Simulation summary

At the r2SCAN level, a regular Hf-O bond near the interface of HfSiO4 on Si(001) (1.4 Å into the amorphous HfSiO4 from interface 1, the upper (001) face of Si against HfSiO4, total charge 0, reaction: Hf-O + H2O → Hf-OH + H-O) (remark: one path at one site in one model; the bonds that change differ from those named; not checked against measurements) shows a ΔEIS vs. neutral site + H₂O(g) of -0.28 eV, a transition-state energy, ETS, with the bare neutral site and H₂O in the gas phase as the energy zero of 1.45 eV and an energy of the reaction-path end point relative to the neutral site and H₂O at infinite separation of 0.94 eV.